DFT (r2SCAN) predicts that Cu2HgGeSe2S2 (Fmm2, No. 42) has an energy of formation of -0.33 eV/atom.